Calculated properties

Within PET-OMat-S (machine-learned potential), YPt3P (P4mm) is found to have a lowest optical phonon at the zone centre (negative if imaginary) of 72.68 cm⁻¹.
Pb2HfNbO6 (R3m) was studied in r²SCAN, where its lowest optical phonon at the zone centre (negative if imaginary) equals -56.90 cm⁻¹.